Simulation summary

When yttrium replacing hafnium paired with a vacancy of oxygen at the 180-degree domain wall on (010) in polar orthorhombic (Pca21) Hf0.5Zr0.5O2 (with the tetragonal pattern reversed and the polar layers in register, which is locally Pbca, cations ordered in planes that alternate along c, charge +1, defect at (0, 0, 0) and (0.25, -0.25, -0.25) of the non-polar parent's cell, 3-fold O site, one defect per 53 Å² of wall, wall moving with oxygen crossing the cation plane) is calculated with r2SCAN+rVV10 (remark: not checked against measurements; the defect partly reverses its neighbours; the defect changes its form as the wall passes; a layer can be half reversed, so the wall's places are only nominal; the defect's form is only metastable; a lower path may be missing; a well on the path isn't counted; an upper bound; uncorrected for its images' field, which can attract the wall), the activation energy for the domain wall to step through the defect (easier direction) is 1.234 eV, the activation energy for the domain wall to step through the defect (harder direction) is 1.241 eV, the overall migration barrier of the domain wall past the defect in the easier direction is 1.304 eV and the overall energy barrier for the domain wall to pass the defect, harder direction is 1.440 eV.
We ran PBEsol on r2SCAN+rVV10 geometries on Ti in place of Zn at the 180° domain wall on (21-30) in wurtzite ZnO (an IDB* with a kink every 2½ cells, whose step moves those kinks, charge +2, one defect per 89 Å² of wall) (remark: not checked against measurements; uncorrected for its images' field, which can attract the wall) and found that its activation energy for the domain wall to step through the defect (easier direction) is 0.191 eV, its activation energy for the domain wall to step through the defect (harder direction) is 0.197 eV, its overall migration barrier of the domain wall past the defect in the easier direction is 0.630 eV and its overall energy barrier for the domain wall to pass the defect, harder direction is 0.630 eV.
When Y in place of Ga at the 180° domain wall on (21-30) in wurtzite GaN (an IDB* with a kink every 2½ cells, whose step moves those kinks, charge 0, one defect per 87 Å² of wall) is calculated with PBEsol on r2SCAN+rVV10 geometries (remark: not checked against measurements), the activation energy for the domain wall to step through the defect (easier direction) is 0.805 eV, the activation energy for the domain wall to step through the defect (harder direction) is 0.818 eV, the overall migration barrier of the domain wall past the defect in the easier direction is 1.250 eV, the overall energy barrier for the domain wall to pass the defect, harder direction is 1.325 eV and the ΔE‡ for motion of the undefected domain wall, same area of wall is 1.095 eV.
When scandium replacing hafnium paired with a vacancy of oxygen at the 180-degree domain wall on (010) in polar orthorhombic (Pca21) Hf0.5Zr0.5O2 (with the tetragonal pattern reversed and the polar layers in register, which is locally Pbca, cations ordered in planes that alternate along c, charge +1, defect at (0, 0, 0) and (0.25, -0.25, 0.25) of the non-polar parent's cell, 3-fold O site, one defect per 53 Å² of wall, wall moving with oxygen crossing the cation plane) is calculated with HSE06 on r2SCAN+rVV10 geometries (remark: not checked against measurements; uncorrected for its images' field, which can attract the wall), the activation energy for the domain wall to step through the defect (easier direction) is 1.030 eV, the activation energy for the domain wall to step through the defect (harder direction) is 1.091 eV, the overall migration barrier of the domain wall past the defect in the easier direction is 1.092 eV and the overall energy barrier for the domain wall to pass the defect, harder direction is 1.095 eV.
When Ga dopant on the Zr site at the 180° (010) domain wall in orthorhombic Pca2_1 ZrO2 (with the tetragonal pattern reversed and the polar layers in register, which is locally Pbca, charge -1, defect at (0, 0, 0) of the non-polar parent's cell, one defect per 54 Å² of wall, wall moving with oxygen crossing the cation plane) is calculated with LDA on r2SCAN+rVV10 geometries (remark: not checked against measurements; uncorrected for its images' field, which can attract the wall), the activation energy for the domain wall to step through the defect (easier direction) is 0.619 eV, the activation energy for the domain wall to step through the defect (harder direction) is 0.746 eV, the overall migration barrier of the domain wall past the defect in the easier direction is 0.819 eV and the overall energy barrier for the domain wall to pass the defect, harder direction is 0.820 eV.
We ran r2SCAN on r2SCAN+rVV10 geometries on a vacancy of O at the 180° domain wall on (100) in polar orthorhombic (Pca21) HfO2 (with the tetragonal pattern reversed and the polar layers in register, charge 0, defect at (0.25, 0.25, 0.25) of the non-polar parent's cell, 4-fold O site, one defect per 51 Å² of wall, wall moving with oxygen crossing the cation plane) (remark: not checked against measurements) and found that its activation energy for the domain wall to step through the defect (easier direction) is 0.066 eV, its activation energy for the domain wall to step through the defect (harder direction) is 0.225 eV, its overall migration barrier of the domain wall past the defect in the easier direction is 0.225 eV, its overall energy barrier for the domain wall to pass the defect, harder direction is 0.225 eV and its ΔE‡ for motion of the undefected domain wall, same area of wall is 0.090 eV.
We ran PBEsol on r2SCAN+rVV10 geometries on H dopant on the O site at the 180° (010) domain wall in orthorhombic Pca2_1 HfO2 (with the tetragonal pattern reversed and the polar layers in register, which is locally Pbca, charge +1, defect at (0.25, 0.75, 0.25) of the non-polar parent's cell, 3-fold O site, one defect per 53 Å² of wall, wall moving with oxygen crossing the cation plane) (remark: not checked against measurements; uncorrected for its images' field, which can attract the wall) and found that its activation energy for the domain wall to step through the defect (easier direction) is 0.759 eV, its activation energy for the domain wall to step through the defect (harder direction) is 0.844 eV, its overall migration barrier of the domain wall past the defect in the easier direction is 0.951 eV and its overall energy barrier for the domain wall to pass the defect, harder direction is 0.952 eV.
When wurtzite ZnO, 180° DW, (10-10) wall plane, V_O at the wall (the zigzag inversion boundary IDB*, charge +2, one defect per 201 Å² of wall, wall moving held flat) is calculated with PBEsol on r2SCAN+rVV10 geometries (remark: not checked against measurements; uncorrected for its images' field, which can attract the wall), the activation energy for the domain wall to step through the defect (easier direction) is 2.040 eV, the activation energy for the domain wall to step through the defect (harder direction) is 2.488 eV, the overall migration barrier of the domain wall past the defect in the easier direction is 3.104 eV and the overall energy barrier for the domain wall to pass the defect, harder direction is 3.106 eV.
We ran HSE06 on r2SCAN+rVV10 geometries on zirconium substituted for hafnium at the head-to-tail 90° domain wall on the (011) plane of HfO2 (space group Pca2_1) (a twin that exchanges b and c, by the operation (a,c,b), charge 0, defect at (0, 0, 0) of the non-polar parent's cell, one defect per 74 Å² of wall, wall moving with oxygen staying in its cation tetrahedron) (remark: not checked against measurements) and found that its activation energy for the domain wall to step through the defect (easier direction) is 0.055 eV, its activation energy for the domain wall to step through the defect (harder direction) is 0.065 eV, its overall migration barrier of the domain wall past the defect in the easier direction is 0.065 eV, its overall energy barrier for the domain wall to pass the defect, harder direction is 0.066 eV and its ΔE‡ for motion of the undefected domain wall, same area of wall is 0.060 eV.
We ran LDA on r2SCAN+rVV10 geometries on yttrium replacing hafnium paired with a vacancy of oxygen at the 180-degree domain wall on (010) in polar orthorhombic (Pca21) HfO2 (with the tetragonal pattern reversed and the polar layers in register, which is locally Pbca, charge +1, defect at (0, 0, 0) and (0.25, -0.25, 0.25) of the non-polar parent's cell, 3-fold O site, one defect per 53 Å² of wall, wall moving with oxygen crossing the cation plane) (remark: not checked against measurements; uncorrected for its images' field, which can attract the wall) and found that its activation energy for the domain wall to step through the defect (easier direction) is 0.883 eV, its activation energy for the domain wall to step through the defect (harder direction) is 0.984 eV, its overall migration barrier of the domain wall past the defect in the easier direction is 0.957 eV and its overall energy barrier for the domain wall to pass the defect, harder direction is 0.984 eV.
We ran r2SCAN on r2SCAN+rVV10 geometries on Hf in place of Zr at the 180° domain wall on (010) in polar orthorhombic (Pca21) Hf0.5Zr0.5O2 (with the tetragonal pattern reversed and the polar layers in register, which is locally Pbca, cations ordered in planes that alternate along c, charge 0, defect at (0.5, 0, 0.5) of the non-polar parent's cell, one defect per 53 Å² of wall, wall moving with oxygen crossing the cation plane) (remark: not checked against measurements) and found that its activation energy for the domain wall to step through the defect (easier direction) is 0.819 eV, its activation energy for the domain wall to step through the defect (harder direction) is 0.825 eV, its overall migration barrier of the domain wall past the defect in the easier direction is 0.821 eV, its overall energy barrier for the domain wall to pass the defect, harder direction is 0.825 eV and its ΔE‡ for motion of the undefected domain wall, same area of wall is 0.774 eV.
We ran HSE06 on r2SCAN+rVV10 geometries on an Sc_Al + O_N complex at the (21-30)-plane 180° domain wall in wurtzite AlN (an IDB* with a kink every 2½ cells, whose step moves those kinks, charge +1, defect at (0.333, 0.667, 0) and (0.667, 0.333, 0) of the non-polar parent's cell, one defect per 82 Å² of wall) (remark: not checked against measurements; uncorrected for its images' field, which can attract the wall) and found that its activation energy for the domain wall to step through the defect (easier direction) is 0.370 eV, its activation energy for the domain wall to step through the defect (harder direction) is 0.372 eV, its overall migration barrier of the domain wall past the defect in the easier direction is 1.293 eV and its overall energy barrier for the domain wall to pass the defect, harder direction is 1.295 eV.
We ran PBEsol on r2SCAN+rVV10 geometries on Cr substituting for Ga at the 180° domain wall on (10-10) in wurtzite GaN (the zigzag inversion boundary IDB*, charge 0, one defect per 99 Å² of wall, wall moving held flat) (remark: not checked against measurements) and found that its activation energy for the domain wall to step through the defect (easier direction) is 2.911 eV, its activation energy for the domain wall to step through the defect (harder direction) is 3.139 eV, its overall migration barrier of the domain wall past the defect in the easier direction is 3.571 eV, its overall energy barrier for the domain wall to pass the defect, harder direction is 3.579 eV and its ΔE‡ for motion of the undefected domain wall, same area of wall is 3.305 eV.
We ran HSE06 on r2SCAN+rVV10 geometries on Ca in place of Al at the 180° domain wall on (10-10) in wurtzite AlN (the zigzag inversion boundary IDB*, charge -1, one defect per 185 Å² of wall, wall moving held flat) (remark: not checked against measurements; uncorrected for its images' field, which can attract the wall) and found that its activation energy for the domain wall to step through the defect (easier direction) is 5.799 eV, its activation energy for the domain wall to step through the defect (harder direction) is 6.121 eV, its overall migration barrier of the domain wall past the defect in the easier direction is 6.095 eV and its overall energy barrier for the domain wall to pass the defect, harder direction is 6.121 eV.
When aluminum replacing hafnium paired with a vacancy of oxygen at the 180-degree domain wall on (010) in polar orthorhombic (Pca21) HfO2 (with the tetragonal pattern reversed and the polar layers in register, which is locally Pbca, charge +1, defect at (0, 0, 0) and (0.25, -0.25, -0.25) of the non-polar parent's cell, 3-fold O site, one defect per 53 Å² of wall, wall moving with oxygen staying in its cation tetrahedron) is calculated with PBEsol on r2SCAN+rVV10 geometries (remark: not checked against measurements; uncorrected for its images' field, which can attract the wall), the activation energy for the domain wall to step through the defect (easier direction) is 0.918 eV, the activation energy for the domain wall to step through the defect (harder direction) is 1.080 eV, the overall migration barrier of the domain wall past the defect in the easier direction is 1.937 eV and the overall energy barrier for the domain wall to pass the defect, harder direction is 2.208 eV.
We ran LDA on r2SCAN+rVV10 geometries on Mg substituting for Zn at the 180° domain wall on (10-10) in wurtzite ZnO (the zigzag inversion boundary IDB*, charge 0, one defect per 101 Å² of wall, wall moving held flat) (remark: not checked against measurements) and found that its activation energy for the domain wall to step through the defect (easier direction) is 1.607 eV, its activation energy for the domain wall to step through the defect (harder direction) is 1.608 eV, its overall migration barrier of the domain wall past the defect in the easier direction is 1.607 eV, its overall energy barrier for the domain wall to pass the defect, harder direction is 1.608 eV and its ΔE‡ for motion of the undefected domain wall, same area of wall is 1.590 eV.
When K_Pb at the 180° (100) domain wall in tetragonal PbTiO3 (with a and b clamped to SrTiO3, charge -1, defect at (0, 0, 0) of the non-polar parent's cell, one defect per 65 Å² of wall, wall moving held flat) is calculated with HSE06 on r2SCAN+rVV10 geometries (remark: not checked against measurements; uncorrected for its images' field, which can attract the wall; may not be converged with the cell's length), the activation energy for the domain wall to step through the defect (easier direction) is 0.316 eV, the activation energy for the domain wall to step through the defect (harder direction) is 0.477 eV, the overall migration barrier of the domain wall past the defect in the easier direction is 0.595 eV and the overall energy barrier for the domain wall to pass the defect, harder direction is 0.596 eV.
We ran PBEsol on r2SCAN+rVV10 geometries on a vacancy of Pb paired with a vacancy of O at the 180° domain wall on (100) in tetragonal PbTiO3 (with a and b clamped to SrTiO3, charge 0, defect at (0, 0, 0) and (-0.5, 0, -0.5) of the non-polar parent's cell, one defect per 65 Å² of wall, wall moving held flat) (remark: not checked against measurements) and found that its activation energy for the domain wall to step through the defect (easier direction) is 0.278 eV, its activation energy for the domain wall to step through the defect (harder direction) is 0.587 eV, its overall migration barrier of the domain wall past the defect in the easier direction is 0.555 eV, its overall energy barrier for the domain wall to pass the defect, harder direction is 0.956 eV and its ΔE‡ for motion of the undefected domain wall, same area of wall is 0.317 eV.
When Ti in place of Hf at the 180° domain wall on (100) in polar orthorhombic (Pca21) HfO2 (with the tetragonal pattern reversed and the polar layers in register, charge 0, defect at (0, 0, 0) of the non-polar parent's cell, one defect per 51 Å² of wall, wall moving with oxygen crossing the cation plane) is calculated with PBEsol on r2SCAN+rVV10 geometries (remark: not checked against measurements), the activation energy for the domain wall to step through the defect (easier direction) is 0.039 eV, the activation energy for the domain wall to step through the defect (harder direction) is 0.143 eV, the overall migration barrier of the domain wall past the defect in the easier direction is 0.231 eV, the overall energy barrier for the domain wall to pass the defect, harder direction is 0.250 eV and the ΔE‡ for motion of the undefected domain wall, same area of wall is 0.103 eV.
When Zr substituting for Al at the 180° domain wall on (21-30) in wurtzite AlN (an IDB* with a kink every 2½ cells, whose step moves those kinks, charge +1, one defect per 82 Å² of wall) is calculated with PBEsol on r2SCAN+rVV10 geometries (remark: not checked against measurements; uncorrected for its images' field, which can attract the wall), the activation energy for the domain wall to step through the defect (easier direction) is 0.644 eV, the activation energy for the domain wall to step through the defect (harder direction) is 0.654 eV, the overall migration barrier of the domain wall past the defect in the easier direction is 1.037 eV and the overall energy barrier for the domain wall to pass the defect, harder direction is 1.049 eV.
When Sc in place of Al paired with a vacancy of N at the 180° domain wall on (11-20) in wurtzite AlN (the armchair inversion boundary, charge +1, defect at (0.333, 0.667, 0) and (0.333, 0.667, -0.5) of the non-polar parent's cell, one defect per 107 Å² of wall, wall moving held flat) is calculated with r2SCAN on r2SCAN+rVV10 geometries (remark: not checked against measurements; uncorrected for its images' field, which can attract the wall), the activation energy for the domain wall to step through the defect (easier direction) is 1.672 eV, the activation energy for the domain wall to step through the defect (harder direction) is 1.697 eV, the overall migration barrier of the domain wall past the defect in the easier direction is 2.211 eV and the overall energy barrier for the domain wall to pass the defect, harder direction is 2.457 eV.
We ran LDA on r2SCAN+rVV10 geometries on W in place of Hf at the 180° domain wall on (010) in polar orthorhombic (Pca21) HfO2 (with the tetragonal pattern kept and the polar layers in register, charge +2, defect at (0, 0, 0) of the non-polar parent's cell, one defect per 53 Å² of wall, wall moving with oxygen staying in its cation tetrahedron) (remark: not checked against measurements; uncorrected for its images' field, which can attract the wall) and found that its activation energy for the domain wall to step through the defect (easier direction) is 0.464 eV, its activation energy for the domain wall to step through the defect (harder direction) is 0.630 eV, its overall migration barrier of the domain wall past the defect in the easier direction is 0.716 eV and its overall energy barrier for the domain wall to pass the defect, harder direction is 0.718 eV.
We ran PBEsol on r2SCAN+rVV10 geometries on Mg substituting for Al at the 180° domain wall on (10-10) in wurtzite AlN (the zigzag inversion boundary IDB*, charge -1, one defect per 185 Å² of wall, wall moving held flat) (remark: not checked against measurements; uncorrected for its images' field, which can attract the wall) and found that its activation energy for the domain wall to step through the defect (easier direction) is 5.265 eV, its activation energy for the domain wall to step through the defect (harder direction) is 5.463 eV, its overall migration barrier of the domain wall past the defect in the easier direction is 5.680 eV and its overall energy barrier for the domain wall to pass the defect, harder direction is 5.680 eV.
When Lu substituting for Ga at the 180° domain wall on (21-30) in wurtzite GaN (an IDB* with a kink every 2½ cells, whose step moves those kinks, charge 0, one defect per 87 Å² of wall) is calculated with r2SCAN+rVV10 (remark: not checked against measurements), the activation energy for the domain wall to step through the defect (easier direction) is 0.884 eV, the activation energy for the domain wall to step through the defect (harder direction) is 0.896 eV, the overall migration barrier of the domain wall past the defect in the easier direction is 1.241 eV, the overall energy barrier for the domain wall to pass the defect, harder direction is 1.308 eV and the ΔE‡ for motion of the undefected domain wall, same area of wall is 1.138 eV.
We ran PBEsol on r2SCAN+rVV10 geometries on Ca in place of Ga at the 180° domain wall on (21-30) in wurtzite GaN (an IDB* with a kink every 2½ cells, whose step moves those kinks, charge -1, one defect per 87 Å² of wall) (remark: not checked against measurements; uncorrected for its images' field, which can attract the wall) and found that its activation energy for the domain wall to step through the defect (easier direction) is 0.852 eV, its activation energy for the domain wall to step through the defect (harder direction) is 0.866 eV, its overall migration barrier of the domain wall past the defect in the easier direction is 1.321 eV and its overall energy barrier for the domain wall to pass the defect, harder direction is 1.406 eV.
When Sn substituting for Al at the 180° domain wall on (10-10) in wurtzite AlN (the zigzag inversion boundary IDB*, charge +1, one defect per 93 Å² of wall, wall moving held flat) is calculated with LDA on r2SCAN+rVV10 geometries (remark: not checked against measurements; uncorrected for its images' field, which can attract the wall), the activation energy for the domain wall to step through the defect (easier direction) is 2.876 eV, the activation energy for the domain wall to step through the defect (harder direction) is 2.948 eV, the overall migration barrier of the domain wall past the defect in the easier direction is 3.079 eV and the overall energy barrier for the domain wall to pass the defect, harder direction is 3.093 eV.
When Y dopant on the Zr site at the 180° (010) domain wall in orthorhombic Pca2_1 ZrO2 (with the tetragonal pattern reversed and the polar layers in register, which is locally Pbca, charge -1, defect at (0, 0, 0) of the non-polar parent's cell, one defect per 54 Å² of wall, wall moving with oxygen crossing the cation plane) is calculated with HSE06 on r2SCAN+rVV10 geometries (remark: not checked against measurements; uncorrected for its images' field, which can attract the wall), the activation energy for the domain wall to step through the defect (easier direction) is 0.867 eV, the activation energy for the domain wall to step through the defect (harder direction) is 0.884 eV, the overall migration barrier of the domain wall past the defect in the easier direction is 0.867 eV and the overall energy barrier for the domain wall to pass the defect, harder direction is 0.884 eV.
When O substituting for N at the 180° domain wall on (10-10) in wurtzite AlN (the zigzag inversion boundary IDB*, at +4% biaxial strain across the polar axis, charge +1, one defect per 94 Å² of wall, wall moving held flat) is calculated with PBEsol on r2SCAN+rVV10 geometries (remark: not checked against measurements; uncorrected for its images' field, which can attract the wall), the activation energy for the domain wall to step through the defect (easier direction) is 1.634 eV, the activation energy for the domain wall to step through the defect (harder direction) is 1.770 eV, the overall migration barrier of the domain wall past the defect in the easier direction is 1.862 eV and the overall energy barrier for the domain wall to pass the defect, harder direction is 1.867 eV.
When substitutional W on the Nb site at the 180° (11-20) domain wall of LiNbO3 (R3c) (the Y wall, charge +1, defect at (0, 0, 0) of the non-polar parent's rhombohedral cell, one defect per 82 Å² of wall) is calculated with r2SCAN+rVV10 (remark: not checked against measurements; uncorrected for its images' field, which can attract the wall), the activation energy for the domain wall to step through the defect (easier direction) is 0.235 eV, the activation energy for the domain wall to step through the defect (harder direction) is 0.236 eV, the overall migration barrier of the domain wall past the defect in the easier direction is 0.236 eV and the overall energy barrier for the domain wall to pass the defect, harder direction is 0.236 eV.
We ran r2SCAN+rVV10 on a vacancy of Al at the 180° domain wall on (10-10) in wurtzite AlN (the zigzag inversion boundary IDB*, charge -3, one defect per 185 Å² of wall, wall moving held flat) (remark: not checked against measurements; uncorrected for its images' field, which can attract the wall) and found that its activation energy for the domain wall to step through the defect (easier direction) is 4.084 eV, its activation energy for the domain wall to step through the defect (harder direction) is 5.132 eV, its overall migration barrier of the domain wall past the defect in the easier direction is 6.748 eV and its overall energy barrier for the domain wall to pass the defect, harder direction is 6.748 eV.
When Bi in place of Pb at the 180° domain wall on (100) in tetragonal PbTiO3 (with a and b clamped to SrTiO3, charge +1, defect at (0, 0, 0) of the non-polar parent's cell, one defect per 65 Å² of wall, wall moving held flat) is calculated with LDA on r2SCAN+rVV10 geometries (remark: not checked against measurements; uncorrected for its images' field, which can attract the wall; may not be converged with the cell's length), the activation energy for the domain wall to step through the defect (easier direction) is 0.242 eV and the activation energy for the domain wall to step through the defect (harder direction) is 0.481 eV.
We ran LDA on r2SCAN+rVV10 geometries on Ce substituting for Al at the 180° domain wall on (10-10) in wurtzite AlN (the zigzag inversion boundary IDB*, charge +1, one defect per 93 Å² of wall, wall moving held flat) (remark: not checked against measurements; uncorrected for its images' field, which can attract the wall) and found that its activation energy for the domain wall to step through the defect (easier direction) is 2.720 eV, its activation energy for the domain wall to step through the defect (harder direction) is 2.861 eV, its overall migration barrier of the domain wall past the defect in the easier direction is 3.088 eV and its overall energy barrier for the domain wall to pass the defect, harder direction is 3.127 eV.